Calculated properties

With DD-r²SCANH, we obtain for LiSmS2 [C2/m, No. 12] (remark: 4f levels left out) an excess of the least direct gap over the band gap by DD-r2SCANH of 0.08 eV. With DD-r²SCANH, we obtain for BeAl2O4 [Pnma, No. 62] an excess of the least direct gap over the band gap by DD-r2SCANH of 0.00 eV. With DD-r²SCANH with spin-orbit coupling, we obtain for Y2BeAlBO7 [P21] an excess of the least direct gap over the band gap by DD-r2SCANH of 0.06 eV. Calculations on FrPaS3 [Pm-3m] with DD-r²SCANH with spin-orbit coupling yield an excess of the least direct gap over the band gap by DD-r2SCANH of 0.00 eV. With DD-r²SCANH with spin-orbit coupling, we obtain for ordered Mg0.25Zn0.75Te [P-43m, No. 215] an excess of the least direct gap over the band gap by DD-r2SCANH of 0.00 eV. With DD-r²SCANH with spin-orbit coupling, we obtain for NaBiSe2 [Fd-3m, No. 227] an excess of the least direct gap over the band gap by DD-r2SCANH of 0.26 eV. With DD-r²SCANH with spin-orbit coupling, we obtain for Pb2CdS3 [P3m1, No. 156] an excess of the least direct gap over the band gap by DD-r2SCANH of 0.16 eV.